First-principles data

According to LAK on r2SCAN geometries, an O atom (bonded to 2 In and 1 Ga; 3.12 Å from the defect) at an O vacancy holding one H (charge -1; as H on metal; the missing O was bonded to 1 Ga and 2 Zn; nearest metals Ga at 1.8 Å, Zn at 2.0 Å, Zn at 2.7 Å, Ga at 3.0 Å and Ga at 3.3 Å) in a-InGaZnO4 obtained at a quenching rate of 3 K ps⁻¹ (remark: such values missed their lab check; a learned potential made the glass; metals trap two of the electrons, and in HSE06 such forms are almost never as stable as charge +1; includes a lasting rearrangement of the glass) has an electric quadrupole coupling constant C_Q of the O-17 nucleus of 4.05 MHz.